Calculated properties

Compound	Theory	Remark	Si-C distance in the transition state (breaking bond) [Å]	Magnitude of the transition state's imaginary frequency (rigid slab) [cm-1]	Net Bader charge on the adsorbate in the transition state [e]	Zero-point correction to the forward barrier [eV]
splitting of adsorbed cyclo[CH(SiI3)CHCHCHCH] into surface-bound cyclopentadienyl and SiI3 on the silicon-terminated (210) face of HfSi (lattice constants b < c < a)	rev-vdW-DF2	it probably has a faster way to split; further bonds break past the saddle	2.66	154	-1.22	-0.04